crystal & space group & measured & functional & result \\
\hline
potassium hexachloromolybdate(IV) & I4/mmm, no. 139 & - & r2SCAN+rVV10 & maximum magnetic moment on an individual atom 1.33 μB; J_s 0.00 T \\
Mn₂KAsS & I4mm, no. 107 & - & r²SCAN & maximum magnetic moment on an individual atom 3.90 μB; J_s 0.00 T; E(lowest non-FM order) − E(FM) -498 meV per magnetic atom \\
RhCa₂LiH₆ & Fm-3m, no. 225 & - & r²SCAN & maximum magnetic moment on an individual atom 0.34 μB; J_s 0.00 T; magnitude of the spin polarization at the Fermi level 0.0 %; E(lowest non-FM order) − E(FM) -13.8 meV per magnetic atom \\
Ga₃U & Pm-3m, no. 221 & ordered moment 0.82 μB (AuCu3 type, for U) & r²SCAN & maximum magnetic moment on an individual atom 2.22 μB; J_s 0.00 T; magnitude of the spin polarization at the Fermi level 0.0 %; E(lowest non-FM order) − E(FM) -108 meV per magnetic atom \\